amorphous quaternary In-Ga-Zn-O oxide, In:Ga:Zn = 3:1:2 by atom count / r2SCAN meta-GGA (remark: a learned potential made the glass) / share of linked metal-oxygen polyhedra that share a corner: 78 % / share of linked metal-oxygen polyhedra that share an edge: 22 % / share of linked metal-oxygen polyhedra that share a face: 0 %
amorphous quaternary In-Sn-Zn-O oxide, In:Sn:Zn = 4:1:1 by atom count / r2SCAN meta-GGA (remark: a learned potential made the glass; not checked against measurements) / share of linked metal-oxygen polyhedra that share a corner: 70 % / share of linked metal-oxygen polyhedra that share an edge: 29 % / share of linked metal-oxygen polyhedra that share a face: 1 %
amorphous In-Si oxide (In:Si = 14:1) / r2SCAN meta-GGA (remark: a learned potential made the glass; not checked against measurements) / share of linked metal-oxygen polyhedra that share a corner: 68 % / share of linked metal-oxygen polyhedra that share an edge: 31 % / share of linked metal-oxygen polyhedra that share a face: 1 %